{"formula": "tetragonal rutile stannic oxide", "case": "substitutional cobalt on the tin site, charge +1, spin 1, about C2v symmetry, nucleus: Sn with 6 O at 2.04 to 2.13 Å, 3.58 Å from the atom with the most spin, mean of 2 alike", "xc": "r2SCAN on HSE06 geometries", "remark": "the ground state is unsure; the isotropic part lacks core polarization", "isotropic component of the tin-119 hyperfine tensor [MHz]": 18.0, "anisotropic ¹¹⁹Sn hyperfine coupling constant b (A∥ = a + 2b) [MHz]": 0.73}